{"compound": "Cs2TeCl4I2", "space_group": "I4/m", "system": "neutral Te vacancy, 36-atom cell", "method": "r²SCAN", "average outward breathing displacement of the defect's nearest neighbours [angstrom]": -0.282, "largest host-atom relaxation distance [angstrom]": 1.947}
{"compound": "rock-salt burnt lime", "space_group": "Fm3̄m", "system": "antimony at the calcium position (SbCa), sublattice concentration 1/16", "method": "r²SCAN", "calculated widest band gap in the vicinity of the Fermi level [eV]": 3.150, "calculated energy gap between occupied and unoccupied states [eV]": 0.000, "experiment": "undoped CaO (Fm-3m): band gap 7.0 eV"}
{"compound": "VCsN₂", "space_group": "Fd3̄m", "method": "r²SCAN", "lattice parameter a [angstrom]": 8.317}
{"compound": "SnIr₂U₂", "space_group": "P4/mbm", "system": "(100) face, film thickness 11.4 Å", "method": "BEEF-vdW", "E_vac − EF [eV]": 3.4}